At the PBEsol on HSE06 geometries level, an O vacancy (charge 0; 5.5 Å into the amorphous ZrO2 from the interface; nearest its centre are Zr at 2.1 Å, Zr at 2.1 Å and Zr at 2.1 Å) in a stack of amorphous Al2O3 capped with amorphous ZrO2 (remark: atoms' shifts narrowly missed their lab check; one small model of the interface) shows a mean defect-induced chemical shift of the zirconium 3d binding energy (initial state, 2 atoms, lower-valued of 2 environments at 2.1 Å from the defect centre) of -0.39 eV, a defect-induced Zr 3d BE shift without final-state effects (one atom 2.1 Å from the defect center, higher signed value of the 2 site types there) of -0.25 eV, a defect-induced initial-state O 1s core-level shift for one atom 2.3 Å from the defect center of 0.12 eV, an average initial-state O 1s BE shift due to the defect for 2 atoms 2.5 Å from its center of -0.03 eV, a defect-induced initial-state O 1s core-level shift for one atom 2.6 Å from the defect center of 0.14 eV and a defect-induced initial-state O 1s core-level shift for one atom 2.8 Å from the defect center of -0.28 eV.